r²SCAN+rVV10 run on IrSnSe3 (P21/m, monoclinic) finished: electronic DOS at the Fermi energy = 0.34 per eV per atom